Relaxed structures from a DFT study of these cases:
- an O vacancy with added H near the interface of amorphous La2O3 on amorphous SiO2
- an O vacancy near the interface of amorphous La2O3 on amorphous SiO2

They can include metastable forms and reference structures, such as a clean host or a free molecule. Learned potentials proposed many of the starting structures, and made any amorphous part.

A periodic cell (HLa36O123Si35, charge -1), relaxed in r2SCAN:
195
Lattice="11 0 0 0 11 0 0 0 26.0342" pbc="T T T"
O 4.563 5.768 0.014
Si 1.369 3.9 0.069
La 4.877 10.455 0.112
O 5.706 8.1 0.28
O 0.933 8.208 0.362
La 1.316 0.883 0.499
O 7.388 10.829 0.569
O 9.952 0.44 0.817
La 8.717 2.999 0.804
O 2.723 3.332 0.836
O 0.115 3.297 0.893
La 10.319 6.44 0.943
O 2.992 10.485 1.122
La 2.82 7.045 1.432
O 6.112 3.259 1.505
O 8.783 4.935 2.236
O 5.369 10.576 2.447
O 9.434 8.21 2.518
La 7.19 8.971 2.512
O 0.9 6.178 2.639
La 6.429 5.328 2.759
O 1.249 0.945 2.924
O 8.568 2.005 2.85
O 4.064 5.651 2.931
La 10.039 0.009 3.294
O 3.005 8.333 3.345
La 6.308 1.565 3.396
La 2.619 3.779 3.36
La 3.094 10.633 3.545
O 6.397 7.438 4.036
O 4.014 2.162 4.082
La 10.949 7.47 4.294
La 9.459 3.809 4.365
O 7.939 10.14 4.442
O 6.849 4.013 4.492
O 0.37 9.76 4.796
O 0.877 3.619 4.91
La 4.009 7.093 4.972
O 10.027 1.536 5.063
O 3.523 4.832 5.592
O 9.796 5.768 5.646
O 6.37 1.426 5.704
La 1.169 1.405 5.881
O 1.74 7.246 5.951
La 7.502 8.45 6.107
O 2.915 10.706 6.07
La 5.281 3.416 6.181
La 8.418 0.909 6.539
La 1.432 5.053 6.751
O 5.27 8.097 6.88
La 1.075 9.233 7.045
O 9.537 8.204 7.365
O 8.723 3.139 7.483
O 10.693 0.298 7.711
O 1.551 2.76 7.737
O 7.332 10.154 7.672
La 4.765 10.382 7.727
La 8.849 5.734 7.902
O 6.159 4.892 8.088
O 4.998 1.921 8.26
O 2.775 9.269 8.527
O 10.903 5.205 8.59
O 2.879 5.326 8.839
La 4.753 6.761 9.002
La 10.539 2.727 9.098
La 6.999 2.944 9.21
La 9.325 9.758 9.207
La 3.213 2.911 9.368
O 8.818 1.326 9.939
O 5.062 9.298 9.945
O 8.619 4.392 10.099
La 1.142 5.949 10.469
O 0.253 8.893 10.478
O 1.153 3.579 10.706
La 2.585 9.637 10.739
O 2.719 1.113 10.899
O 5.922 6.484 11.125
O 3.053 7.213 11.123
La 6.525 8.71 11.493
O 8.518 9.978 11.511
O 6.504 2.434 11.584
O 4.141 3.799 11.564
La 8.072 5.42 11.994
La 8.563 1.208 12.186
Si 5.406 3.249 12.436
H 5.212 10.93 12.42
La 2.033 2.525 12.533
La 10.233 8.745 12.617
O 10.71 6.252 12.657
La 4.234 6.139 12.777
O 10.998 1.465 12.932
O 1.567 9.593 13.074
O 8.886 3.45 13.226
O 6.017 4.514 13.209
O 1.95 4.987 13.23
O 8.195 7.581 13.395
O 4.665 2.172 13.49
Si 4.908 0.586 13.716
O 5.678 7.847 13.828
Si 0.602 5.62 13.854
O 9.601 10.671 14.084
O 3.514 0.025 14.272
Si 10.665 0.818 14.397
Si 2.121 10.173 14.444
O 6.23 0.366 14.634
Si 7.106 7.766 14.577
Si 9.476 3.535 14.709
O 10.754 4.555 14.753
O 1.016 6.845 14.91
O 1.062 0.254 15.088
O 10.003 2.076 15.251
O 3.582 6.4 15.443
O 2.522 8.942 15.436
O 7.387 9.125 15.448
O 8.286 4.089 15.697
O 7.312 6.578 15.681
Si 2.265 7.388 15.763
Si 6.774 10.516 15.925
O 5.641 4.701 16.219
Si 7.233 5.125 16.351
Si 4.255 5.419 16.608
O 7.863 0.376 16.753
O 3.098 4.334 16.949
O 5.474 10.288 16.872
O 2.118 7.327 17.381
O 0.986 2.903 17.754
O 7.614 5.181 17.949
O 4.508 6.392 17.883
Si 8.313 1.169 18.078
O 9.921 1.35 18.157
O 7.589 2.611 18.185
Si 2.389 3.571 18.185
Si 3.371 7.43 18.419
Si 5.211 9.91 18.415
O 3.958 8.914 18.509
O 3.429 2.425 18.642
Si 10.773 2.579 18.782
O 9.778 3.858 18.921
Si 8.154 3.971 18.879
O 6.564 9.214 19.018
O 4.84 0.255 19.239
O 7.878 0.404 19.427
O 1.97 4.584 19.39
Si 3.779 1.333 19.782
O 2.905 6.969 19.871
Si 7.611 9.945 20.026
O 0.388 2.212 20.245
O 9.054 9.231 20.248
O 2.436 0.562 20.252
O 7.632 4.09 20.405
Si 2.528 5.559 20.553
O 4.424 2.171 21.012
Si 1.118 1.026 21.091
O 3.859 4.825 21.092
O 0.332 8.224 21.229
O 0.058 10.821 21.165
Si 10.263 9.432 21.338
O 6.797 10.101 21.403
O 1.503 5.956 21.753
Si 4.414 3.538 21.876
Si 7.473 3.831 21.989
Si 1.339 7.504 22.283
O 2.859 8.123 22.271
O 5.896 3.874 22.373
O 1.66 1.542 22.524
O 8.039 2.376 22.463
O 8.169 5.016 22.813
O 9.544 9.441 22.771
Si 6.297 10.104 22.91
O 4.745 9.709 23.125
O 3.512 3.334 23.203
Si 3.865 8.389 23.492
O 6.385 0.583 23.551
Si 2.467 2.188 23.784
O 4.895 7.201 23.839
O 0.821 7.778 23.783
O 7.17 9.049 23.764
Si 7.576 1.667 23.868
O 8.994 7.145 23.998
Si 8.753 8.721 23.96
Si 8.322 5.687 24.281
O 8.801 0.843 24.553
O 1.367 2.995 24.676
O 0.958 10.352 24.75
O 3.381 1.325 24.794
O 7.012 2.738 24.899
O 3.036 8.684 24.864
O 6.874 5.971 24.99
Si 1.327 8.84 24.982
O 9.224 4.909 25.317
Si 5.528 6.832 25.32
O 9.188 9.317 25.391
La 4.868 3.488 25.713
O 1.385 5.477 25.942
Si 8.825 10.841 25.884

A periodic cell (HLa36O123Si35, charge +3), relaxed in r2SCAN:
195
Lattice="11 0 0 0 11 0 0 0 26.0342" pbc="T T T"
La 4.867 10.507 0.079
O 4.676 5.853 0.28
O 0.872 8.22 0.341
O 5.792 8.193 0.309
La 1.309 0.919 0.388
O 7.386 10.91 0.628
La 8.681 3.066 0.746
O 2.701 3.428 0.722
O 9.944 0.525 0.811
O 0.107 3.392 0.893
La 10.231 6.508 0.865
O 2.947 10.476 1.102
La 2.715 7.091 1.39
O 5.903 3.268 1.519
O 8.608 5.027 2.176
La 7.247 9.043 2.485
O 5.307 10.625 2.466
O 0.794 6.127 2.579
O 9.532 8.332 2.558
La 6.16 5.383 2.7
O 1.285 1.169 2.895
O 8.478 2.091 2.852
La 2.265 3.934 3.097
La 10.048 0.201 3.24
O 3.84 5.685 3.18
La 6.292 1.63 3.31
O 2.512 8.334 3.346
La 3.002 10.581 3.455
O 6.262 7.551 3.976
La 0.163 7.671 4.178
La 9.285 4.126 4.278
O 6.719 3.998 4.431
O 8.059 10.221 4.41
O 3.405 2.591 4.647
O 0.55 10.098 4.842
O 0.766 4.055 4.934
O 10.064 1.845 4.973
La 3.987 7.445 5.082
La 1.239 1.771 5.534
O 6.144 1.367 5.634
O 9.233 6.215 5.585
O 3.399 9.994 5.856
La 7.58 8.279 6.03
La 5.173 3.473 6.139
O 1.593 7.452 6.212
La 8.346 0.948 6.286
O 3.931 5.545 6.463
La 1.637 5.156 6.896
O 5.452 8.065 6.955
La 1.384 9.665 6.972
O 1.57 2.735 7.614
O 8.638 2.998 7.588
O 7.44 10.271 7.577
La 4.986 10.49 7.6
O 10.511 0.289 7.713
La 8.789 5.568 7.914
O 6.364 4.818 8.12
O 8.649 7.818 8.155
O 5.074 1.985 8.281
O 10.987 5.084 8.61
O 2.719 10.785 8.647
La 4.852 6.42 8.685
La 10.52 2.541 8.944
O 2.951 4.972 9.056
La 9.28 9.84 9.124
La 3.09 2.429 9.31
La 7.003 2.854 9.321
O 4.931 9.286 9.868
O 8.824 1.281 10.071
O 8.577 4.397 10.204
O 0.279 8.813 10.44
La 1.268 5.65 10.483
La 2.595 9.534 10.632
O 1.189 3.182 10.734
O 6.156 6.5 11.029
O 3.105 7.154 11.067
H 4.218 0.936 11.404
La 6.39 8.685 11.433
O 8.495 9.751 11.408
O 3.256 0.86 11.485
O 4.087 3.596 11.668
O 6.255 1.948 11.808
La 8.146 5.322 12.136
La 8.555 1.048 12.253
Si 5.367 3.091 12.515
O 10.648 6.197 12.608
La 10.323 8.708 12.577
La 1.952 2.595 12.722
La 4.299 6.066 12.655
O 0.033 1.342 12.938
O 1.672 9.609 12.986
O 6.108 4.392 13.064
O 1.924 5.003 13.069
O 8.854 3.263 13.224
O 8.206 7.594 13.283
O 5.688 7.817 13.717
Si 0.577 5.574 13.783
O 4.605 2.308 13.876
O 9.662 10.536 14.073
Si 10.705 0.704 14.409
Si 4.853 0.838 14.361
Si 2.154 10.075 14.423
O 3.622 10.903 14.38
Si 7.122 7.73 14.483
O 10.829 4.367 14.585
O 6.328 0.368 14.651
Si 9.497 3.403 14.69
O 0.991 6.753 14.857
O 1.127 0.169 15.075
O 10.024 1.954 15.249
O 3.58 6.281 15.329
O 2.538 8.81 15.338
O 7.381 9.073 15.388
O 7.339 6.499 15.525
O 8.349 4.059 15.645
Si 2.275 7.261 15.704
Si 6.874 10.448 15.986
O 5.672 4.641 16.107
Si 7.259 5.081 16.292
Si 4.277 5.336 16.532
O 7.965 0.303 16.777
O 5.505 10.351 16.84
O 3.132 4.241 16.869
O 2.141 7.223 17.31
O 0.971 2.918 17.715
O 4.534 6.335 17.779
O 7.608 5.153 17.882
Si 8.347 1.147 18.121
O 7.604 2.586 18.149
Si 2.391 3.554 18.146
O 9.946 1.34 18.192
Si 3.407 7.379 18.34
O 3.977 8.874 18.34
Si 5.201 9.902 18.389
O 3.404 2.387 18.615
Si 10.782 2.602 18.78
O 9.766 3.865 18.898
Si 8.144 3.961 18.853
O 6.564 9.219 18.968
O 4.793 0.221 19.217
O 2.003 4.622 19.305
O 7.855 0.397 19.451
Si 3.741 1.309 19.773
O 2.974 6.98 19.816
Si 7.583 9.926 20.035
O 2.403 0.537 20.245
O 0.42 2.26 20.234
O 9.021 9.219 20.279
O 7.602 4.095 20.372
Si 2.544 5.578 20.495
O 4.393 2.155 20.995
O 3.855 4.821 21.047
Si 1.089 1.034 21.072
O 10.987 10.87 21.149
O 0.364 8.282 21.214
Si 10.252 9.449 21.34
O 6.714 10.056 21.385
O 1.506 5.983 21.68
Si 4.394 3.536 21.836
Si 7.445 3.867 21.963
Si 1.352 7.517 22.25
O 2.892 8.091 22.297
O 5.869 3.867 22.367
O 1.637 1.534 22.51
O 8.03 2.43 22.475
O 8.108 5.083 22.787
O 9.564 9.432 22.794
Si 6.282 10.092 22.912
O 3.483 3.36 23.173
O 4.747 9.684 23.23
O 6.386 0.582 23.534
Si 3.856 8.357 23.547
Si 2.431 2.22 23.737
O 0.816 7.777 23.755
O 7.173 9.048 23.761
Si 7.551 1.693 23.851
O 4.85 7.156 23.968
Si 8.754 8.745 23.983
O 8.992 7.167 24.11
Si 8.297 5.7 24.268
O 8.78 0.897 24.567
O 1.302 3.026 24.618
O 0.93 10.355 24.739
O 3.33 1.373 24.786
O 6.967 2.737 24.914
O 3 8.672 24.905
O 6.864 5.954 25.038
Si 1.294 8.837 24.952
O 9.215 4.886 25.272
Si 5.571 6.879 25.422
O 9.153 9.371 25.422
La 4.844 3.579 25.591
O 1.347 5.548 25.883
Si 8.806 10.902 25.892
Si 1.317 3.965 26.005

A periodic cell (HLa36O123Si35, charge +3), relaxed in r2SCAN:
195
Lattice="11 0 0 0 11 0 0 0 26.0342" pbc="T T T"
O 4.659 5.885 0.266
O 0.899 8.15 0.287
O 5.805 8.206 0.282
La 1.358 0.786 0.41
O 7.415 10.931 0.555
La 8.704 3.008 0.748
O 2.791 3.246 0.708
O 9.969 0.527 0.801
La 10.451 6.269 0.752
O 0.169 3.457 0.919
O 3.017 10.295 1.095
La 2.817 7.289 1.403
O 6.062 3.376 1.508
O 8.782 5.065 2.135
La 7.29 9.152 2.448
O 5.37 10.745 2.414
O 0.964 6.195 2.534
La 6.383 5.47 2.691
O 9.565 8.664 2.792
O 1.35 0.97 2.895
O 8.563 2.116 2.878
La 2.533 4.04 3.022
O 4.03 5.811 3.161
La 10.079 0.145 3.29
La 6.344 1.714 3.373
O 2.597 8.433 3.435
La 3.188 10.663 3.436
O 6.359 7.661 3.989
La 9.575 4.079 4.205
La 0.197 7.692 4.217
O 3.687 2.555 4.381
O 7.891 10.45 4.395
O 6.886 4.165 4.452
O 1.054 4.02 4.804
O 10.239 1.873 5.017
La 4.017 7.387 5.042
O 0.303 9.993 5.055
La 1.483 1.807 5.484
O 9.885 5.952 5.634
O 6.272 1.565 5.689
La 7.434 8.613 6.021
O 3.126 10.677 6.047
La 5.279 3.632 6.116
O 1.709 7.596 6.25
La 8.439 1.085 6.296
O 3.865 5.545 6.407
La 1.498 5.278 6.834
O 5.311 8.312 6.866
La 1.299 9.753 7.045
O 1.574 2.862 7.556
O 8.692 3.106 7.591
O 7.365 10.454 7.637
La 4.89 10.695 7.738
O 10.512 0.342 7.833
La 8.822 5.66 7.805
O 8.726 7.971 7.877
O 6.367 5.006 8.049
O 5.066 2.164 8.257
O 10.943 5.147 8.639
La 4.791 6.592 8.698
La 10.56 2.594 8.962
O 2.865 5.203 9.048
O 2.812 0.167 9.137
La 9.21 9.9 9.108
La 3.09 2.677 9.278
La 7.029 3.001 9.275
O 4.846 9.103 9.722
O 8.824 1.382 10.083
O 8.513 4.587 10.182
O 0.296 8.722 10.446
La 1.174 5.814 10.489
La 2.579 9.511 10.748
O 1.16 3.257 10.791
O 6.044 6.547 11.049
O 3.049 7.225 11.165
O 8.405 9.774 11.348
La 6.274 8.743 11.477
O 6.213 2.025 11.584
O 3.924 3.497 11.572
H 5.255 0.554 11.745
La 8.024 5.365 12.148
La 8.472 1.088 12.237
O 4.803 10.87 12.31
Si 5.238 3.03 12.409
La 10.231 8.743 12.568
La 4.252 6.089 12.714
O 10.54 6.253 12.675
La 1.832 2.791 12.837
O 0.071 1.361 12.994
O 5.954 4.346 12.967
O 1.588 9.692 13
O 1.857 5.13 13.074
O 8.787 3.283 13.188
O 8.11 7.649 13.242
O 4.515 2.132 13.628
Si 0.489 5.619 13.818
O 5.618 7.798 13.757
Si 4.737 0.539 13.856
O 9.53 10.59 13.96
Si 10.614 0.685 14.417
O 10.834 4.282 14.502
Si 7.072 7.762 14.495
Si 2.048 10.084 14.487
O 3.405 10.995 14.522
O 6.158 0.267 14.568
Si 9.44 3.392 14.655
O 0.874 6.703 14.976
O 0.899 0.019 15.186
O 9.914 1.94 15.229
O 3.498 6.244 15.348
O 2.449 8.75 15.303
O 7.346 9.088 15.388
O 7.341 6.507 15.499
O 8.336 4.096 15.614
Si 2.202 7.231 15.749
Si 6.735 10.475 15.909
O 5.654 4.668 16.077
Si 7.238 5.098 16.281
Si 4.243 5.31 16.535
O 7.834 0.365 16.681
O 3.124 4.193 16.879
O 5.451 10.246 16.852
O 2.108 7.21 17.355
O 0.966 2.847 17.691
O 4.509 6.31 17.777
O 7.602 5.147 17.867
Si 8.281 1.133 18.041
O 9.888 1.316 18.107
O 7.562 2.582 18.146
Si 2.38 3.486 18.144
Si 3.386 7.339 18.372
O 3.946 8.83 18.42
Si 5.19 9.839 18.398
O 3.404 2.346 18.641
Si 10.752 2.539 18.733
Si 8.136 3.945 18.834
O 9.757 3.823 18.864
O 6.545 9.141 18.989
O 4.807 0.168 19.232
O 1.965 4.551 19.299
O 7.84 0.338 19.364
Si 3.745 1.245 19.775
O 2.971 6.886 19.837
Si 7.595 9.883 19.991
O 2.396 0.478 20.227
O 0.381 2.177 20.19
O 9.037 9.181 20.238
O 7.608 4.1 20.359
Si 2.514 5.486 20.497
Si 1.082 0.981 21.046
O 4.394 2.067 21.021
O 3.799 4.71 21.075
O 0.38 8.229 21.174
O 10.989 10.812 21.16
Si 10.258 9.388 21.31
O 6.78 10.05 21.373
O 1.482 5.914 21.679
Si 4.388 3.447 21.858
Si 7.438 3.859 21.944
Si 1.362 7.46 22.21
O 2.905 8.031 22.262
O 5.863 3.832 22.352
O 1.645 1.499 22.477
O 8.036 2.427 22.458
O 8.073 5.088 22.778
O 9.574 9.333 22.767
Si 6.318 10.057 22.885
O 3.528 3.247 23.23
O 4.774 9.648 23.175
O 6.423 0.541 23.531
Si 3.882 8.32 23.496
Si 2.457 2.095 23.741
O 0.821 7.719 23.716
Si 7.578 1.672 23.829
O 7.19 9.007 23.752
O 4.894 7.138 23.935
Si 8.769 8.701 23.986
O 8.997 7.123 24.177
Si 8.289 5.658 24.272
O 8.835 0.902 24.528
O 1.333 2.882 24.652
O 0.93 10.299 24.72
O 3.334 1.191 24.759
O 3.014 8.636 24.845
O 6.979 2.695 24.906
Si 1.31 8.78 24.897
O 6.862 5.903 25.069
O 9.223 4.792 25.219
Si 5.582 6.88 25.409
O 9.185 9.369 25.399
La 4.928 3.638 25.597
O 1.546 5.434 25.841
Si 8.852 10.905 25.852
Si 1.431 3.855 26.005
La 4.913 10.529 26.028

A periodic cell (HLa36O123Si35, charge +3), relaxed in r2SCAN:
195
Lattice="11 0 0 0 11 0 0 0 26.0342" pbc="T T T"
La 4.867 10.517 0.038
O 4.713 5.84 0.297
O 0.902 8.194 0.34
O 5.805 8.204 0.273
La 1.309 0.909 0.358
O 7.396 10.903 0.596
La 8.691 3.033 0.746
O 2.714 3.458 0.668
O 9.956 0.496 0.812
La 10.232 6.489 0.837
O 0.126 3.36 0.881
O 2.954 10.493 1.067
La 2.72 7.007 1.369
O 5.886 3.221 1.51
O 8.612 4.992 2.157
La 7.242 9.032 2.399
O 5.315 10.618 2.43
O 0.808 6.082 2.532
O 9.524 8.322 2.535
La 6.169 5.333 2.702
O 1.328 1.192 2.878
O 8.496 2.083 2.862
La 2.276 3.823 3.057
La 10.067 0.191 3.24
O 3.846 5.602 3.249
La 6.303 1.594 3.327
O 2.572 8.287 3.287
La 3.019 10.545 3.414
O 6.278 7.517 3.871
La 0.188 7.653 4.11
La 9.305 4.097 4.253
O 8.057 10.264 4.338
O 6.716 3.968 4.46
O 3.432 2.544 4.65
O 0.602 10.076 4.807
O 0.781 4.013 4.884
O 10.114 1.805 4.981
La 4.01 7.391 5.045
O 9.318 6.2 5.475
O 6.142 1.329 5.648
La 1.288 1.716 5.558
O 3.449 9.876 5.776
La 7.705 8.29 5.879
O 1.614 7.416 6.082
La 5.149 3.45 6.184
La 8.366 0.991 6.282
O 3.857 5.534 6.724
La 1.564 5.153 6.756
O 5.59 8.044 6.767
La 1.435 9.59 6.941
O 8.68 3.051 7.52
O 7.535 10.249 7.496
La 5.082 10.437 7.458
O 1.705 2.793 7.57
O 10.626 0.25 7.709
La 8.762 5.569 7.826
O 8.803 7.841 7.978
O 6.404 4.856 8.09
O 5.144 1.957 8.258
O 10.994 5.092 8.47
O 2.821 10.721 8.538
La 4.988 6.655 8.645
La 10.592 2.558 8.876
La 9.274 9.816 9.081
La 3.108 1.968 9.341
La 7.028 2.916 9.297
O 5.048 9.066 9.527
O 8.862 1.336 9.975
O 8.639 4.56 10.187
O 2.966 6.445 10.165
La 0.789 5.836 10.487
O 0.269 8.441 10.515
O 1.144 3.297 10.557
La 2.607 9.48 10.731
O 6.107 6.604 10.998
O 2.776 0.774 11.311
O 4.07 3.474 11.368
O 8.48 9.805 11.356
La 6.184 8.814 11.454
O 6.397 2.114 11.683
La 7.989 5.35 12.14
La 8.579 1.108 12.18
O 4.045 8.418 12.195
Si 5.31 3.109 12.33
La 4.082 6.124 12.288
La 1.903 2.542 12.506
La 10.189 8.726 12.606
O 10.466 6.212 12.682
O 5.881 4.47 12.946
O 1.795 5.097 12.931
O 10.95 1.385 12.956
O 1.433 9.58 13.012
O 8.77 3.329 13.266
O 8.05 7.63 13.317
O 4.566 2.235 13.634
Si 0.495 5.581 13.777
O 9.541 10.593 14.059
Si 4.741 0.793 14.21
O 5.709 7.593 14.188
O 3.462 10.94 14.322
Si 10.625 0.723 14.416
Si 2.026 10.059 14.398
O 6.189 0.293 14.595
O 10.804 4.368 14.608
Si 9.464 3.419 14.714
Si 7.268 7.719 14.707
H 4.962 7.765 14.772
O 0.934 6.745 14.864
O 1.006 0.127 15.103
O 9.974 1.97 15.271
O 3.544 6.318 15.323
O 2.506 8.811 15.307
O 7.441 9.13 15.482
O 8.351 4.035 15.739
O 7.664 6.552 15.737
Si 2.217 7.27 15.691
Si 6.819 10.507 15.973
O 5.738 4.808 16.094
Si 7.335 5.11 16.394
Si 4.293 5.4 16.514
O 7.875 0.44 16.713
O 5.48 10.312 16.848
O 3.2 4.261 16.883
O 2.099 7.254 17.304
O 0.982 2.958 17.696
O 4.521 6.421 17.752
O 7.612 5.157 17.991
Si 8.339 1.173 18.093
O 9.94 1.367 18.134
Si 2.422 3.553 18.129
O 7.588 2.595 18.227
Si 3.363 7.418 18.333
O 3.924 8.918 18.376
Si 5.191 9.896 18.407
O 3.403 2.352 18.577
Si 10.796 2.602 18.753
O 9.778 3.855 18.948
Si 8.157 3.952 18.928
O 6.541 9.183 18.987
O 4.838 0.234 19.23
O 2.054 4.589 19.322
O 7.901 0.335 19.385
Si 3.758 1.308 19.759
O 2.946 6.982 19.803
Si 7.597 9.894 20.016
O 2.438 0.511 20.242
O 0.443 2.215 20.192
O 9.024 9.171 20.282
O 7.597 4.086 20.432
Si 2.572 5.573 20.495
Si 1.106 0.999 21.043
O 4.39 2.187 20.97
O 3.911 4.864 21.055
O 0.008 10.828 21.115
O 0.377 8.242 21.207
Si 10.268 9.413 21.326
O 6.752 10.086 21.377
O 1.529 5.951 21.685
Si 4.395 3.551 21.835
Si 7.438 3.839 22.01
Si 1.368 7.487 22.247
O 2.909 8.062 22.289
O 5.862 3.835 22.425
O 1.633 1.507 22.488
O 8.027 2.396 22.489
O 8.112 5.056 22.815
O 9.601 9.407 22.792
Si 6.312 10.056 22.901
O 3.447 3.373 23.145
O 4.777 9.641 23.21
Si 3.875 8.323 23.537
O 6.407 0.529 23.569
Si 2.422 2.211 23.707
O 7.204 8.988 23.718
O 0.838 7.756 23.753
Si 7.567 1.653 23.864
O 4.855 7.113 23.968
Si 8.784 8.712 23.97
O 9.035 7.136 24.121
Si 8.318 5.681 24.283
O 8.818 0.872 24.556
O 1.282 2.993 24.595
O 0.937 10.328 24.735
O 3.338 1.374 24.752
O 6.984 2.696 24.927
O 3.023 8.659 24.893
Si 1.317 8.814 24.949
O 6.893 5.952 25.055
O 9.23 4.851 25.279
Si 5.59 6.869 25.421
O 9.159 9.343 25.415
La 4.862 3.563 25.567
O 1.31 5.533 25.821
Si 8.825 10.879 25.88
Si 1.307 3.953 25.965

A periodic cell (HLa36O123Si35, charge +3), relaxed in r2SCAN:
195
Lattice="11 0 0 0 11 0 0 0 26.0342" pbc="T T T"
La 4.877 10.529 0.052
O 4.707 5.854 0.282
O 0.89 8.217 0.339
O 5.812 8.205 0.281
La 1.317 0.928 0.37
O 7.402 10.92 0.593
La 8.685 3.046 0.749
O 2.72 3.452 0.697
O 9.957 0.517 0.817
La 10.245 6.482 0.821
O 0.121 3.399 0.882
O 2.958 10.501 1.075
La 2.738 7.071 1.349
O 5.931 3.263 1.513
O 8.633 5.002 2.157
La 7.281 9.059 2.411
O 5.324 10.655 2.437
O 0.832 6.098 2.533
O 9.512 8.259 2.49
La 6.205 5.376 2.702
O 1.319 1.214 2.88
O 8.5 2.098 2.884
La 2.3 3.929 3.081
O 3.878 5.676 3.187
La 10.095 0.264 3.255
La 6.292 1.637 3.33
O 2.557 8.334 3.281
La 3.019 10.597 3.421
O 6.292 7.556 3.894
La 0.19 7.669 4.09
La 9.339 4.134 4.258
O 8.112 10.234 4.367
O 6.747 3.998 4.46
O 3.472 2.563 4.608
O 0.589 10.096 4.797
O 10.143 1.878 5.004
O 0.846 4.097 4.952
La 4.016 7.435 5.012
O 9.247 6.226 5.502
La 1.337 1.848 5.569
O 6.152 1.325 5.654
O 3.433 9.96 5.787
La 7.672 8.29 5.911
O 1.601 7.47 6.062
La 5.191 3.482 6.177
La 8.382 0.972 6.274
O 3.94 5.554 6.545
O 5.536 8.1 6.808
La 1.65 5.286 6.937
La 1.399 9.646 6.891
O 7.485 10.277 7.524
La 5.056 10.489 7.468
O 1.722 2.854 7.622
O 8.643 3.003 7.579
O 10.563 0.256 7.729
La 8.717 5.555 7.83
O 6.357 4.824 8.102
O 8.706 7.82 8.053
O 5.135 1.974 8.27
O 10.899 5.037 8.523
O 2.771 10.874 8.525
La 4.91 6.633 8.616
La 10.576 2.533 8.884
La 9.216 9.814 9.124
O 2.668 6.183 9.217
La 7.019 2.895 9.328
La 3.13 2.123 9.358
O 4.866 9.072 9.682
O 8.874 1.324 10.053
O 8.555 4.557 10.208
La 0.881 5.762 10.441
O 0.207 8.707 10.481
O 1.143 3.338 10.604
La 2.464 9.702 10.56
O 5.97 6.533 11.12
O 2.756 0.854 11.307
O 8.326 9.75 11.386
O 4.094 3.546 11.514
La 6.1 8.716 11.546
O 6.298 1.937 11.709
O 3.55 8.06 12.055
La 8.525 1.045 12.221
La 8.061 5.342 12.172
Si 5.33 3.007 12.398
La 1.865 2.558 12.561
La 10.175 8.728 12.609
O 10.556 6.229 12.672
La 4.31 5.93 12.799
H 2.953 8.379 12.757
O 10.961 1.315 12.958
O 6.049 4.287 13.047
O 1.886 5.098 12.993
O 1.518 9.537 13.066
O 8.829 3.287 13.218
O 8.138 7.594 13.3
O 4.516 2.219 13.713
Si 0.55 5.585 13.787
O 5.661 7.611 13.9
O 9.555 10.551 14.094
Si 4.743 0.79 14.308
Si 10.624 0.698 14.432
O 3.496 10.881 14.367
Si 2.031 10.047 14.477
O 6.212 0.336 14.646
O 10.84 4.339 14.563
Si 7.124 7.688 14.563
Si 9.484 3.407 14.682
O 0.953 6.724 14.908
O 1.012 0.13 15.138
O 9.973 1.96 15.265
O 3.53 6.252 15.372
O 2.487 8.793 15.383
O 7.344 9.084 15.39
O 7.487 6.524 15.635
O 8.352 4.055 15.662
Si 2.231 7.241 15.749
Si 6.814 10.45 15.981
O 5.696 4.713 16.099
Si 7.296 5.09 16.335
Si 4.285 5.349 16.57
O 7.91 0.326 16.744
O 3.182 4.22 16.926
O 5.469 10.322 16.864
O 2.119 7.208 17.357
O 0.984 2.908 17.718
O 4.536 6.361 17.804
O 7.614 5.128 17.927
Si 8.34 1.129 18.096
O 9.942 1.321 18.151
O 7.597 2.564 18.169
Si 2.405 3.526 18.176
Si 3.391 7.379 18.376
O 3.948 8.878 18.396
Si 5.195 9.88 18.417
O 3.403 2.347 18.642
Si 10.787 2.565 18.766
O 9.771 3.826 18.92
Si 8.151 3.927 18.88
O 6.56 9.18 18.977
O 4.826 0.204 19.254
O 2.009 4.582 19.343
O 7.881 0.35 19.42
Si 3.759 1.279 19.802
O 2.965 6.957 19.845
Si 7.599 9.89 20.023
O 0.428 2.201 20.213
O 2.429 0.492 20.271
O 9.034 9.177 20.271
O 7.596 4.068 20.39
Si 2.556 5.549 20.521
O 4.405 2.138 21.019
Si 1.102 0.994 21.071
O 3.888 4.81 21.051
O 0.006 10.824 21.15
O 0.37 8.233 21.211
Si 10.264 9.407 21.332
O 6.746 10.043 21.381
O 1.529 5.949 21.718
Si 4.408 3.524 21.849
Si 7.451 3.85 21.978
Si 1.365 7.492 22.258
O 2.899 8.084 22.296
O 5.878 3.845 22.4
O 1.64 1.522 22.505
O 8.045 2.417 22.482
O 8.117 5.078 22.78
O 9.578 9.398 22.788
Si 6.309 10.063 22.907
O 3.478 3.364 23.174
O 4.769 9.667 23.219
O 6.421 0.548 23.543
Si 3.868 8.348 23.541
Si 2.437 2.211 23.728
O 7.191 9.004 23.747
O 0.827 7.774 23.758
Si 7.575 1.672 23.854
O 4.853 7.14 23.963
Si 8.773 8.72 23.983
O 9.022 7.143 24.136
Si 8.309 5.681 24.264
O 8.823 0.894 24.556
O 1.302 3.003 24.612
O 0.934 10.353 24.734
O 3.344 1.366 24.771
O 6.978 2.707 24.918
O 3.014 8.675 24.899
Si 1.306 8.838 24.95
O 6.878 5.946 25.029
O 9.216 4.845 25.258
Si 5.591 6.88 25.412
O 9.168 9.364 25.415
La 4.868 3.583 25.583
O 1.351 5.546 25.826
Si 8.832 10.899 25.878
Si 1.326 3.966 25.983
